DFT results

[DFT-PBEsol] monoclinic BaSr2ZnTe4 [P2/m]: lowest optical phonon at the zone centre (negative if imaginary) = -61.38 cm⁻¹
[DFT-PBEsol] cubic Mg2FeH6 [Fm-3m]: lowest optical phonon at the zone centre (negative if imaginary) = 222.1 cm⁻¹
[PET-OMat-S (machine-learned potential)] TiIr4Al3 [P4/mmm]: lowest optical phonon at the zone centre (negative if imaginary) = 107.7 cm⁻¹
[DFT (r2SCAN)] fluorite-type NiSi2: lowest optical phonon at the zone centre (negative if imaginary) = 317.9 cm⁻¹